Calculations on Ti2CN (Pmmn) with PET-MAD-S 1.6 (machine-learned potential) yield an average volume per atom of 9.9 Å^3/atom.
With PET-OMAD-S (machine-learned potential), we obtain for Sc3SiTe2 (Immm) an average volume per atom of 22.9 Å^3/atom.